## C10H12N2 (No. 14), under 2 GPa
evGW@r2SCAN results
calculated band-gap energy: 6.64 eV

## SnAu2H8 (tin gold hydride) (No. 2), -1.6% [100] uniaxial strain
r2SCAN-L results
calculated band-gap energy: 0.00 eV